Computed values

## rutile vanadium(IV) oxide(110), 12.8 Å film
DFT-LDA results
density of states within about 0.2 eV of the Fermi energy: 0.393 states/eV per atom
degree of spin polarisation around E<sub>F</sub>: 83.89 %
maximum local spin moment: 1.340 μ_B

## Ti<sub>3</sub>FeIr<sub>2</sub>(101) (P4/mmm, tetragonal), 5.6 Å film
r2SCAN meta-GGA results
remark: doubtful
density of states within about 0.2 eV of the Fermi energy: 0.569 states/eV per atom

## Hf<sub>4</sub>CuZn<sub>3</sub>(110) (P4/mmm, tetragonal), 6.8 Å film
BEEF-vdW results
remark: doubtful
density of states within about 0.2 eV of the Fermi energy: 1.058 states/eV per atom

## Hf<sub>6</sub>AgSb<sub>2</sub> (P-62m, hexagonal)
HSE06 hybrid DFT results
density of states within about 0.2 eV of the Fermi energy: 0.481 states/eV per atom

## Pt<sub>5</sub>In(010) (C2/m, monoclinic), 8.5 Å film
r²SCAN+SOC results
density of states within about 0.2 eV of the Fermi energy: 1.061 states/eV per atom

## MgCo5Ga4 (P4/mmm)
HSE06 hybrid DFT results
density of states within about 0.2 eV of the Fermi energy: 0.181 states/eV per atom

## LaCoBN(100) (P4/nmm, tetragonal), 9.2 Å film
DFT-LDA results
density of states within about 0.2 eV of the Fermi energy: 0.367 states/eV per atom

## LiRuO<sub>3</sub>(11-20) (R-3c, rhombohedral), 10.1 Å film
r2SCAN meta-GGA results
density of states within about 0.2 eV of the Fermi energy: 0.357 states/eV per atom

## Ba<sub>2</sub>Rh (P4<sub>2</sub>/mnm, tetragonal)
r2SCAN meta-GGA results
density of states within about 0.2 eV of the Fermi energy: 1.024 states/eV per atom

## MnFe<sub>2</sub>Co<sub>3</sub>(010) (Cmmm, orthorhombic), 6.0 Å film
r2SCAN meta-GGA results
density of states within about 0.2 eV of the Fermi energy: 0.737 states/eV per atom
degree of spin polarisation around E<sub>F</sub>: -60.23 %
maximum local spin moment: 3.518 μ_B

## niobium disulphide (R3m, rhombohedral), sheet, 2 layers
vdW-DF2 results
density of states within about 0.2 eV of the Fermi energy: 0.780 states/eV per atom

## NbNiAs(001) (Pnma, orthorhombic), 3.6 Å film
DFT (PBEsol) results
density of states within about 0.2 eV of the Fermi energy: 1.046 states/eV per atom